{"formula": "Fe2TiVO6", "sg": "#1", "xc": "r2SCAN+U", "total magnetic moment per atom [Bohr magnetons per atom]": 0.00}
{"formula": "CsFeTe2", "sg": "#119", "xc": "DFT (r2SCAN)", "total magnetic moment per atom [Bohr magnetons per atom]": 0.00}
{"formula": "Sc2IrAl", "sg": "#225", "xc": "DFT-PBE", "total magnetic moment per atom [Bohr magnetons per atom]": 0.00}
{"formula": "Rb2KInH6", "sg": "#225", "xc": "DFT (r2SCAN)", "total magnetic moment per atom [Bohr magnetons per atom]": 0.00}
{"formula": "ZnMnN2", "sg": "#1", "xc": "DFT (r2SCAN)", "total magnetic moment per atom [Bohr magnetons per atom]": 0.00}
{"formula": "SmHoIn2O6", "sg": "Amm2", "xc": "optB86b-vdW", "remark": "4f moments left out", "total magnetic moment per atom [Bohr magnetons per atom]": 0.00}
{"formula": "CaFe2Ge2", "sg": "#12", "xc": "DFT (r2SCAN)", "total magnetic moment per atom [Bohr magnetons per atom]": 0.00}
{"formula": "Rb2LaIBr4", "sg": "#166", "xc": "HSEsol", "total magnetic moment per atom [Bohr magnetons per atom]": 0.00}
{"formula": "TiRe2Al", "sg": "#225", "xc": "DFT (r2SCAN)", "total magnetic moment per atom [Bohr magnetons per atom]": 0.00}
{"formula": "natrochalcite-type NaNi2Mo2O10H3", "xc": "r2SCAN+U", "total magnetic moment per atom [Bohr magnetons per atom]": 0.00}
{"formula": "AlV2O4", "sg": "#109", "xc": "r2SCAN+U", "total magnetic moment per atom [Bohr magnetons per atom]": 0.00}
{"formula": "ThRuC6", "sg": "#191", "xc": "r2SCAN+rVV10", "remark": "the magnetic order is undecided", "total magnetic moment per atom [Bohr magnetons per atom]": 0.07}